Simulation summary

| compound | symmetry | system | method | remark | result |
|---|---|---|---|---|---|
| amorphous In-Ga-Zn-O (In:Ga:Zn = 1:1:2) | - | H atom (neighbours In at 1.79 Å (which has 3 O), Zn at 1.91 Å (3 O); nearest O at 2.91 and 2.93 Å) at an O vacancy holding two H (charge 0; as two H on metals; the missing O was bonded to 1 In, 1 Ga and 2 Zn; nearest metals In at 1.9 Å, Zn at 2.4 Å, Zn at 2.4 Å, Ga at 2.7 Å and Zn at 3.4 Å) | LAK on r2SCAN geometries | such values missed their lab check, which had only other elements; a learned potential made the glass; includes a lasting rearrangement of the glass | ²H quadrupolar coupling constant (C_Q) 0.053 MHz; asymmetry parameter of the nuclear quadrupole interaction 0.41 |
| wurtzite ZnO (10-10) slab model (space group P63mc, 2 cation layers, no substrate) | - | bare | r2SCAN on r2SCAN+rVV10 geometries | not checked against measurements; the film left that phase as it relaxed, and what it became depends on the search | slab energy in excess of the bulk crystal divided by the total area of both surfaces 1.030 J/m^2; relative energy (bulk P63mc wurtzite taken as zero) 539.9 meV per cation; absolute vacuum-level difference between the two surfaces 0.00 eV |
| stepped (000-1) surface of 4H-SiC (bilayer step height), all other surface sites capped by H | - | reaction NH3(g) → NH2* + H* (dissociative adsorption; NH2 goes to the Si atom and H to the C atom) at an atom of a step's edge and a top atom bonded to it (bare Si and bare C), 2.62 nm² cell | transition-state theory on r2SCAN+rVV10 | this method missed its lab check on barriers | log10 of the reaction rate per free site in s⁻¹ from the gas at 1 Torr and 1600 °C 4.7; log10(k/s⁻¹) from the adsorbed state at 1100 °C 11.4; log10(k/s⁻¹) from the adsorbed state at 1350 °C 11.6; log10(k/s⁻¹) from the adsorbed state at 1600 °C 11.8 |
| α-Si3N4 | P31c | interstitial Pt, with the pure elements as reservoirs | HSE06 | a lower state may be missing; a hybrid suits this metal reservoir poorly; not checked against measurements | E_form (E_F at midgap) 4.03 eV; lowest-formation-energy charge state at midgap 0.00 e; formation energy (charge +2, Fermi level at VBM) 0.72 eV; formation energy (charge +1, Fermi level at VBM) 1.85 eV; formation energy (charge 0, Fermi level at VBM) 4.03 eV; formation energy (charge -2, Fermi level at VBM) 12.96 eV |
| amorphous In-Ga-Zn-O (In:Ga:Zn = 2:1:1) | - | In atom (neighbours O at 2.09, 2.16, 2.17, 2.24 and 2.33 Å; H at 1.88 Å; nearest metal Ga at 3.07 Å; 1.88 Å from the defect) at interstitial H (charge -1; as H on metal; nearest metals In at 1.9 Å, In at 1.9 Å, In at 2.9 Å, Zn at 3.3 Å and Ga at 3.4 Å) | r2SCAN ΔSCF | not checked against measurements; a learned potential made the glass; usually not the lowest form at this charge; without the cell's charged background, about 0.2 eV higher per unit of positive charge | ΔE_B(In 3d) with respect to the pristine-film In average -0.27 eV |
| the reaction SiF2N(CH3)2* → SiFN(CH3)2* + F* on Si-terminated hexagonal MoSi2(10-11) | - | - | rev-vdW-DF2 | this method missed its lab check; the surface itself rearranges; the barrier may be too low, as DFT didn't follow the whole path | E_a from the adsorbed reactant 0.76 eV |
| NiAl (nickel monoaluminide) | Pm-3m | - | PBEsol on rescaled r2SCAN geometries | not checked against measurements | bulk Sharvin conductance per unit area in the [010] direction at 300 K 0.995 ×10¹⁵ S/m² |
| gaseous MoCl4(PMe3)2 | - | name: tetrachlorobis(trimethylphosphine)molybdenum | ωB97M-V//ωB97X-D3(BJ) | - | Mo 4d contribution to the orbital occupied by the extra electron at the optimized anion geometry 72 %; Cl 3p contribution to the orbital occupied by the extra electron at the optimized anion geometry 24 %; RMS radius of the excess-electron orbital in the relaxed anion 1.6 Å |